Simulation summary

* ZrCl2I2 (P2/c, monoclinic), V(Cl)^0 center, 30-atom cell, from the pure elements: HSE06+D3(BJ) (remark: doubtful: it includes the strain energy of another functional's geometry) energy of formation 3.99 eV